DFT results

Compound; Space group; System; Method; Remark; Result
MgPbSeTe; Pmm2, #25; same cell size and shape as MgHgSeTe; DFT (PBEsol); -; calculated band gap Eg 0.00 eV
SbN9; R-3, #148; -; G0W0+BSE; -; "binding energy E_bind of the lowest momentum-direct exciton 1.437 eV; lowest optically allowed excitonic transition energy 4.588 eV; R(589 nm) 9.865 %; RI at 589 nm 1.916"
CuTi; Pm-3m, #221; same cell size and shape as CuHf; r2SCAN meta-GGA; -; K0 68 GPa
W2N3Br3; Pm; on the lattice of W2N3I3; rVV10; -; electronic density of states near the Fermi level (within about 0.2 eV) 0.477 states/eV per atom
corundum-type V2O3; R-3c; -; PBEsol+DMFT; -; "largest long-lived d-shell local moment in the paramagnetic state 1.637 μB; largest instantaneous d-shell magnetic moment 2.063 μB; mass enhancement m*/m 4.954"
SrSbO3; C2/m, #12; -; MACE-MPA-0 (machine-learned potential); -; "VRH shear modulus G 32.15 GPa; Hill Young's modulus EH 88.14 GPa; Poisson's ratio νH in the Hill approximation 0.371; polycrystalline longitudinal elastic wave velocity vl 5.213 km/s; polycrystalline shear wave velocity 2.363 km/s; Debye temperature (elastic) 322.7 K"
Li2CAs2; I4/mmm, #139; -; AM05; doubtful; average electron effective mass 0.23 m_0
CdHgS2; R3m, #160; (10-10) biaxial strain, ε = +0.75%; HSE06 hybrid DFT; -; "calculated smallest valence-to-conduction band gap at the same k-point 1.039 eV; E(ε) − E(0) 0.734 meV atom⁻¹; avg. in-plane stress (+ = tension) 0.618 GPa"
HfTiSnS6; R-3, #148; -; MS1; -; calculated smallest valence-to-conduction band gap at the same k-point 1.136 eV
Pd12AuPb3; P4/mmm; -; HSE06 hybrid DFT; -; electronic density of states near the Fermi level (within about 0.4 eV) 0.403 states/eV per atom
Ca2PtZn2; Immm, #71; -; r2SCAN meta-GGA; -; electronic density of states near the Fermi level (within about 0.2 eV) 0.563 states/eV per atom
LaAsO3; R3m, #160; -; HSE06 hybrid DFT; -; "crystal density 4.254 g cm⁻³; mean nearest-neighbour distance 1.893 Å; a 6.401 Å; c 8.641 Å; average of the 6 shortest interatomic distances from the La site 2.448 Å"